1. monoclinic Cu3Al (P21/m, #11), (010)-oriented surface, 4.0 Å slab: r²SCAN (remark: doubtful: it includes the strain energy of another functional's geometry) surface formation energy 1.72 J/m^2
2. cubic MnCrGe2 (Fm-3m, #225), (110)-oriented surface, 8.2 Å slab: MACE-MPA-0 (machine-learned potential) surface formation energy 0.56 J/m^2